chlorinated monoclinic HfO2(-111) slab with a terminal Cl density of 2.3 nm⁻² and a bridging Cl density of 6.9 nm⁻², Mo(CO)6 adsorbed, 1.31 nm² cell, gas at 10 Pa
functional: transition-state theory on r²SCAN+rVV10
remark: not checked against measurements; includes the strain of a crowded layer
lg θeq for molecular adsorption at 250 °C, with no reactions considered: -9.0